Computed values

| Compound | Symmetry | Case | Theory | Result |
|---|---|---|---|---|
| β-gallia | - | complex formed by a substitutional Fe impurity at the Ga site and a substitutional Be impurity at the Ga site, charge -1, spin 5/2, on the Ga site with 4 O at a mean 1.84 Å and the Ga site with 6 O at a mean 2.00 Å, about C1 symmetry, nucleus: Be with 4 O at 1.65 to 1.81 Å, part of the defect, 3.17 Å from the atom with the most spin | HSE06 | isotropic hyperfine coupling constant for ⁹Be -0.29 MHz; dipolar hyperfine coupling constant T of ⁹Be (A∥ = a_iso + 2T) -0.37 MHz; ⁹Be quadrupole coupling constant 0.36 MHz; electric field gradient asymmetry parameter 0.47; Voronoi spin population of the atom 0.007 electrons; s contribution to the site's PAW-sphere spin magnetisation 0.001 electrons |
| 4H-SiC | P63mc | Be on Si's site next to vanadium (V, which isn't a vacancy) on Si's site, 4H polytype, charge 0, spin 1/2, on the hexagonal site of Si and the quasi-cubic site of Si, about C1 symmetry, nucleus: Be with 3 C at 1.81 to 1.89 Å, part of the defect, 2.26 Å from the atom with the most spin | DD-PBE0 on HSE06 geometries | isotropic hyperfine coupling constant for ⁹Be 3.14 MHz; dipolar hyperfine coupling constant T of ⁹Be (A∥ = a_iso + 2T) -1.49 MHz; ⁹Be quadrupole coupling constant 1.44 MHz; Voronoi spin population of the atom 0.059 electrons |
| alpha-aluminium oxide | R-3c, rhombohedral | substitutional Be impurity at the Al site, charge 0, spin 1/2, about C1 symmetry, nucleus: Be with 3 O at 1.59 to 1.61 Å, part of the defect, 2.74 Å from the atom with the most spin | PBEsol on HSE06 geometries | isotropic hyperfine coupling constant for ⁹Be 0.21 MHz; dipolar hyperfine coupling constant T of ⁹Be (A∥ = a_iso + 2T) -0.31 MHz; ⁹Be quadrupole coupling constant 1.89 MHz; Voronoi spin population of the atom -0.001 electrons |